{"formula": "adsorbed NH on the Si-terminated (112) surface of tetragonal MoSi₂", "case": "periodic surface cell of 1.24 square nanometres", "xc": "rev-vdW-DF2", "Φ at 0.8 adsorbates per nm² [eV]": 4.32, "layer-averaged Bader charge of the adsorbates at a surface density of 0.8 nm⁻² [e]": -1.42, "Φ at 2.4 adsorbates per nm² [eV]": 3.82, "layer-averaged Bader charge of the adsorbates at a surface density of 2.4 nm⁻² [e]": -1.43, "Φ at 4.8 adsorbates per nm² [eV]": 3.65, "layer-averaged Bader charge of the adsorbates at a surface density of 4.8 nm⁻² [e]": -1.48}
{"formula": "amorphous Si₃N₄ surface with 4.3 F/nm² and 4.3 NH/nm²", "case": "etch step (*N)3SiF + HF(g) + H2O(g) → (*N)2SiF2 + *NH + H2O(g) (HF breaking the Si-N back bond, with H2O as the proton's relay), Si center, neighbors before reaction F (1.58 Å), N (1.73 Å), N (1.77 Å) and N (1.80 Å), scission of the 1.77 Å bond, 1.16 nm² cell", "xc": "RPBE//r2SCAN+rVV10", "remark": "not checked against measurements; one patch of a glass that a learned potential made; one site of one small amorphous model; the surface is metastable, as it has a lower form", "simultaneous adsorption energy of both reactant molecules (below zero when bound) [eV]": -0.61, "ΔE_rxn (separated reactants → separated products, best site found) [eV]": -1.56}
{"formula": "RuLaGe₃", "sg": "I4mm, tetragonal", "case": "r2SCAN-relaxed structure", "xc": "PBEsol + Boltzmann transport with a constant mean free path", "remark": "the same calculation in r2SCAN missed its lab check", "ordinary R_H (B ∥ a, B → 0, 295 K) [×10⁻¹⁰ m³/C]": 0.027, "ordinary Hall resistivity per unit field ρ_H/B at 295 K for weak B along c (negative for electron-like conduction) [×10⁻¹⁰ m³/C]": 1.80, "direction-averaged ordinary low-field Hall coefficient R_H at 295 K (negative for electrons) [×10⁻¹⁰ m³/C]": 0.618}
{"formula": "Si(100)(2×1) with 0.5 ML OH and 0.5 ML H paired on each dimer, with OH confined to one side of the row", "case": "O atom (in a molecule with no bond to the surface; bonded to H and C; donating an H bond to O) of intact adsorbed acetic acid, areal coverage of 0.85 per square nanometer", "xc": "r2SCAN+rVV10", "remark": "at best metastable, as a reacted form is lower", "oxygen–hydrogen bond length [Å]": 1.00, "oxygen–carbon bond length [Å]": 1.32, "donated H-bond length (H···O) [Å]": 1.65, "vertical distance above the highest heavy atom of the adsorbate-free surface [Å]": 1.6}
{"formula": "HF-induced splitting of Si(OSiH₃)₂(OH)-OH (SiO₂ model cluster) at its Si–O bond under aqueous conditions", "case": "3 additional explicit water molecules, 1 M etchant, associative mechanism", "xc": "LC-ωPBE-D3(BJ)/SMD//B3LYP-D4", "remark": "this method missed its lab check; the change with temperature is unreliable", "common logarithm of the transition-state theory (TST) rate per bond per second in 1 molar etchant at 80 °C": 2.8}
{"formula": "amorphous multicomponent oxide with In, Ga and Zn cations in a mole ratio of 2:2:1", "case": "Ga atom (bonded to 6 O; 3.62 Å from the defect) at interstitial H (charge +1; as a hydroxyl; nearest metals In at 2.5 Å, In at 2.7 Å, In at 2.7 Å, In at 2.7 Å and Zn at 2.7 Å)", "xc": "DFT-r2SCAN", "remark": "not checked against measurements; a learned potential made the glass; includes a lasting rearrangement of the glass; without the cell's charged background, about 0.2 eV higher per unit of positive charge; with the core hole its sign may differ", "initial-state chemical shift of the Ga 1s binding energy from its mean in the defect-free film [eV]": -0.51, "defect-induced initial-state shift in the Ga 1s binding energy of the same atom [eV]": -0.18}
{"formula": "a-InGaO (In:Ga = 1:1)", "case": "O atom (bonded to 2 In and 2 Ga; 3.35 Å from the defect) at interstitial H (charge +1; as a hydroxyl; nearest metals In at 2.7 Å, In at 2.7 Å, In at 2.7 Å, Ga at 3.0 Å and In at 3.3 Å)", "xc": "HSE06 on r2SCAN geometries", "remark": "such values missed their lab check; a learned potential made the glass", "C_Q(¹⁷O) [MHz]": -1.17}
{"formula": "the reaction H2O* + I* → HI* + OH* on Ni-terminated δ-Ni2Si(100) (axes b < a < c)", "xc": "RPBE//rev-vdW-DF2", "remark": "not checked against measurements", "surface reaction energy ΔE, each adsorbate in its own cell [eV]": 1.25}
{"formula": "gaseous Ga(SiH3)", "case": "name: (silyl)gallium", "xc": "ωB97X-D3(BJ)", "Hirshfeld charge q(Ga) [e]": 0.21, "Hirshfeld charge of the silyl group [e]": -0.21}
{"formula": "CF₃SH⁺ → CF₃⁺ + SH (gas phase)", "case": "parent molecule: trifluoromethanethiol", "xc": "ωB97M-V//ωB97X-D3(BJ)", "remark": "not checked against measurements", "D(0 K) [eV]": 1.62}
{"formula": "hydrolysis of the Si–O bond of Si(OH)₃-OGe(OH)₃ (a cluster model of SiGe oxide) in aqueous solution", "case": "model with 3 extra explicit waters, reacting associatively in pure water", "xc": "LC-ωPBE-D3(BJ)/SMD//B3LYP-D4", "remark": "this method missed its lab check; the change with temperature is unreliable", "common logarithm of the transition-state theory (TST) rate per bond per second in pure water at 80 °C": -0.3, "common logarithm of the transition-state theory (TST) rate per bond per second in pure water at 160 °C": 0.0}
{"formula": "amorphous Ta2O5 with 4.7 OH per nm²", "case": "reaction O-H* + MoO2Cl2 → O-MoOCl2(OH)* at a full inhibitor layer of aniline (bound by aniline + OH* → C6H6N* + H2O; 3.9 per nm²), less one molecule per cell,, 1.27 nm² cell, gas at 10 Pa", "xc": "transition-state theory on optB88-vdW//r2SCAN+rVV10", "remark": "not checked against measurements; an unconfirmed saddle; one patch of a glass that a learned potential made; the slab has a lower form; with estimated vibrations", "decadic logarithm of the rate coefficient in s⁻¹ for reaction out of the adsorbed state at 400 °C": 5.1}
{"formula": "low quartz (silica)", "case": "C–Ge complex (C_{O}–Ge_{Si}), charge -1, spin 1/2, about C1 symmetry, nucleus: O with 2 Si at 1.61 to 1.62 Å, 3.53 Å from the atom with the most spin", "xc": "PBEsol on HSE06 geometries", "isotropic hyperfine interaction with the oxygen-17 nucleus [MHz]": -3.30, "¹⁷O anisotropic hfi parameter (A∥ − a)/2 [MHz]": -0.69, "nuclear quadrupole coupling constant of ¹⁷O [MHz]": -5.32, "spin-up minus spin-down electron count in the atom's Voronoi cell [electrons]": 0.010}
{"formula": "amorphous InGaZnO₄ (a-InGaZnO₄)", "case": "Ga atom (bonded to 5 O; 3.55 Å from the defect) at interstitial H (charge -1; as H on metal; nearest metals In at 1.8 Å, In at 1.8 Å, Ga at 2.7 Å, Ga at 3.1 Å and In at 3.2 Å)", "xc": "DFT-r2SCAN", "remark": "not checked against measurements; a learned potential made the glass; usually not the lowest form at this charge; without the cell's charged background, about 0.2 eV higher per unit of positive charge; with the core hole its sign may differ", "initial-state chemical shift of the Ga 1s binding energy from its mean in the defect-free film [eV]": 0.35, "defect-induced initial-state shift in the Ga 1s binding energy of the same atom [eV]": 0.02}
{"formula": "F interstitial in an amorphous Ga-Zn mixed oxide (Ga:Zn = 1:5 by moles of metal)", "case": "E_F − E_CBM = 0, Δμ = 0 with respect to ½F₂", "xc": "DFT-r2SCAN", "remark": "a learned potential made the glass; not checked against measurements", "σ(E_f) over sites, q = -1 [eV]": 0.25}
{"formula": "bare amorphous HfO₂ surface", "case": "ligand transfer O* + COCl2 → O-COCl* + Cl*, which hands Cl to a top Hf atom (originally bonded to 5 O), in-plane supercell area: 1.19 nm2", "xc": "r2SCAN+rVV10", "remark": "not checked against measurements; one patch of a glass that a learned potential made", "adsorption energy E_ads prior to reaction, with negative values for exothermic adsorption [eV]": -1.12, "E(product) − E(separated reactants) [eV]": -3.33, "product energy relative to the isolated reactants, at the most favourable site found [eV]": -3.86}
{"formula": "Mn substituting for Ni at the Σ3 (111)[11̄0] symmetric tilt grain boundary in CsCl-type NiAl", "case": "3.52 at/nm² of solute", "xc": "r2SCAN + Landauer transport", "remark": "this method missed its lab check on pure metals' clean boundaries; what a magnetic solute adds depends strongly on the functional; may not be converged", "spin-up RA product [fΩ m²]": 1.50, "RA_↓ [fΩ m²]": 3.03}
{"formula": "silicon carbide (SiC)", "sg": "P6₃mc, hexagonal", "case": "single Shockley fault with Zhdanov notation (2,4) on (0001), polytype 6H (Ramsdell), Zhdanov stacking sequence running towards the Si face", "xc": "PBEsol on r2SCAN geometries", "electron potential-energy step across the fault, towards the cation face [eV]": 0.000}
{"formula": "gaseous VO2(OH)", "case": "name: hydroxodioxovanadium", "xc": "ωB97M-V//ωB97X-D3(BJ)", "O 2p character of the orbital vacated on vertical ionization [%]": 98, "rms radius of the orbital vacated by ionization without geometry relaxation [Å]": 1.5}
{"formula": "cassiterite (tin dioxide)", "case": "Si substituting for Sn, charge +1, spin 1/2, about C2v symmetry, nucleus: Sn with 6 O at 2.05 to 2.14 Å, 4.13 Å from the atom with the most spin, mean of 4 alike", "xc": "DD-PBE0 on HSE06 geometries", "remark": "the isotropic part lacks core polarization", "isotropic component of the tin-119 hyperfine tensor [MHz]": 7.51, "axial hyperfine parameter b(¹¹⁹Sn) in A∥ = a + 2b [MHz]": -0.40}
{"formula": "lone Cu adatom at a square-microfaceted A step on Al(111)", "xc": "transition-state theory on r2SCAN+rVV10", "remark": "this method missed its lab check on barriers; the prefactor is assumed, and may be tenfold off; only a scale, as the barrier is under 3 kT", "k_ex,down per path (T = 25 °C) [s⁻¹]": 2.2e+12, "k_ex,down per path (T = 100 °C) [s⁻¹]": 2.2e+12, "k_ex,down per path (T = 250 °C) [s⁻¹]": 2.3e+12, "k_ex,down per path (T = 400 °C) [s⁻¹]": 2.3e+12}
{"formula": "pristine Co(0001)", "case": "Cl atom (in Cl3Mo; bonded to Mo) of the adsorbed product of the step MoCl4* → MoCl3* + Cl* (earlier: MoCl5 dissociates at its bond to Cl), areal coverage of 1.19 per square nanometer", "xc": "RPBE ΔSCF on r2SCAN+rVV10 geometries", "remark": "its lab check passed, but had no case like this; the product may have lower forms", "Cl 2p3/2 binding energy (referenced to the Fermi level, calibrated to one measured line) [eV]": 198.36}
{"formula": "amorphous multicomponent oxide with In, Ga and Zn cations in a mole ratio of 4:1:1", "case": "In atom (bonded to 6 O; 3.64 Å from the defect) at interstitial H (charge -1; as a hydroxyl; nearest metals Ga at 2.3 Å, In at 2.4 Å, In at 2.6 Å, Zn at 2.7 Å and In at 2.7 Å)", "xc": "HSE06 on r2SCAN geometries", "remark": "such values missed their lab check, which had only other elements; a learned potential made the glass; metals trap two of the electrons, and in HSE06 such forms are almost never as stable as charge +1", "quadrupole coupling constant C_Q of ¹¹⁵In [MHz]": 173}
{"formula": "reaction Rh(cod)(Cp)* → Rh(cyclo[CH2CH2CHCHCH2CHCHCH])(Cp)* + H* on Rh(111) precovered with 7.6 O per nm²", "case": "1.57 nm² cell, cod: 1,5-cyclooctadiene", "xc": "optB88-vdW//rev-vdW-DF2", "remark": "the same calculation in rev-vdW-DF2 missed its lab check on clean surfaces' barriers; the layer rearranges into a higher form than its reference, and a lower one may exist; the search may have missed a lower arrangement of the layer", "energy barrier for the surface reaction from the adsorbed initial state [eV]": 0.76, "E_TS(covered) − E_TS(clean), both relative to the gas phase [eV]": 0.03}